gaseous Mg(SiMe3)Cl⁻, doublet, anion of: chloro(trimethylsilyl)magnesium by ωB97X-D3(BJ) → charge on the Mg atom from Hirshfeld population analysis (HPA) -0.04 e, Hirshfeld group charge on the trimethylsilyl (TMS) ligand -0.46 e, charge on the Cl atom from Hirshfeld population analysis (HPA) -0.50 e, unpaired spin population on magnesium from Hirshfeld analysis 0.79, Hirshfeld α−β population on the trimethylsilyl ligand 0.16, unpaired spin population on chlorine from Hirshfeld analysis 0.04